Computed values

Q: What does DFT-r2SCAN give for As replacing the dangling-bond Si (backed by two Si and one O) near HfSiO4 on Si(001) (in the silicon layer, 0.6 Å away from interface 2 with HfSiO4, bottom (001) face) (remark: one site in one model; shallow levels aren't counted)?
A: The charge state stable for all Fermi levels in the Si band gap is 0.00 e.

Task: estimate the DFT-HSE06 result for an O vacancy with added 2 Cl near the interface of SiO2 on Si(001) (model 2) (0.8 Å from interface 1 on the Si side) (remark: one site in one model; shallow levels aren't counted; includes a wider rearrangement of the stack).
Answer: charge state stable for all Fermi levels in the Si band gap 0.00 e